DD-r2SCAN gives a pair made of an Au substitutional and an In substitutional in Si-I (in its lowest form at each charge) a relaxation volume in charge state +1 with the Fermi level at the valence band maximum of 13.9 Å³, a relaxation volume at charge +1, Fermi level at the bottom of the conduction band of 11.2 Å³, a (dE_f/dε_∥)_min over orientations, (001) biaxial strain, tension positive, q = +1, EF = E_VBM of -145 meV/%, a largest (most positive) strain derivative of the formation energy among defect orientations, (001) biaxial tension, charge state +1, Fermi level at the valence band maximum of -91 meV/%, a lowest slope of formation energy vs. tensile strain among defect orientations, uniaxial stress along [110], charge +1, Fermi level at the valence band maximum of -127 meV/% and a maximum strain derivative of the defect formation energy over orientations, uniaxial tension along [110], charge state +1, Fermi level at the VBM of -8 meV/%.
r2SCAN + one-dimensional multiphonon theory with HSE06 coupling gives a pair made of a B atom occupying a Ga lattice site and a Li atom occupying a Ga lattice site in wurtzite GaN in P63mc (net spin 1 μB at charge +1 and 0 μB at charge 0, in a metastable form at charge +1) (remark: the same atoms are lower as another defect; the spin is unsure; one charge would lose its carrier to a band; such values missed their lab check badly, and real capture can be far faster) a σp (direct multiphonon, 300 K, q = 0) of 5.4e-18 cm².
DFT-r2SCAN gives an O atom (bonded to 3 In; 3.32 Å from the defect) at interstitial H (charge -1; as H on metal; nearest metals In at 1.9 Å, In at 2.0 Å, Zn at 2.7 Å, In at 3.2 Å and In at 3.4 Å) in amorphous In-Zn-O with In:Zn = 5:1 (remark: such values missed their lab check; a learned potential made the glass; usually not the lowest form at this charge) a ¹⁷O quadrupolar coupling constant C_Q of 5.84 MHz and an asymmetry parameter η of the electric field gradient tensor of 0.39.
r2SCAN on HSE06 geometries gives a pair made of a Ga atom occupying an Al lattice site and a vacant Al site in 2H-AlN (charge 0, spin 3/2, about Cs symmetry, nucleus: N with 3 Al at 1.86 Å, 3.37 Å from the atom with the most spin) an e²Qq/h (¹⁴N) of 3.69 MHz and a spin density integrated over the atom's Voronoi cell of 0.568 electrons.
DD-RSH-CAM predicts that interstitial Pt in As2Se3 in C2/m (remark: a lower state may be missing; spin-orbit coupling matters here, and is left out; less sure for a partly filled d or f shell; this method missed its lab check) has a trap level Et − Ev (2+/0) of 0.39 eV, a trap depth Ec − Et (2+/0) of 0.55 eV, a trap level Et − Ev (0/2-) of 0.58 eV and a trap depth Ec − Et (0/2-) of 0.36 eV.
DFT-HSE06 predicts that an Au atom occupying a Zr lattice site in ZrSiO4 in I41/amd has a nearest-neighbour distance dNN of Au (neighbour: O), charge +3 of 1.93 Å, an off-center displacement of Au (charge state +3) of 0.45 Å, a nearest-neighbour distance dNN of Au (neighbour: O), charge +2 of 2.00 Å, an off-center displacement of Au (charge state +2) of 0.46 Å, a nearest-neighbour distance dNN of Au (neighbour: O), charge +1 of 1.97 Å and an off-center displacement of Au (charge state +1) of 0.45 Å.
r2SCAN with a full core hole gives an O atom (neighbours Zn at 1.96 Å (which has 4 O), Zn at 1.97 Å (4 O), Zn at 1.97 Å (4 O), Zn at 2.00 Å (4 O)) in amorphous Ga-Zn oxide (Ga:Zn = 1:5) (defect-free, quenched sample 7, rearranged to a lower form, 1 eV broadening, energy scale calibrated to ZnO's measured peak) (remark: not checked against measurements; a learned potential made the glass) a σ_peak (O K-edge absorption, 1st of 3 peaks) of 0.96 Mb, an O K-edge XANES peak height (absolute cross section, 2nd of 3 peaks) of 0.98 Mb and an oxygen K-edge X-ray absorption cross section at peak 3 of 3 of 0.56 Mb.
DD-r2SCAN predicts that a vacant Cu site in cuprite (Cu2O) (net spin 1 μB at charge 0 and 0 μB at charge -1, in a metastable form at charge 0) has a configuration-coordinate difference ΔQ between the q = 0 and q = -1 equilibrium geometries of 1.46 amu^½ Å and a maximum ionic displacement between the 0 and -1 charge states of 0.10 Å.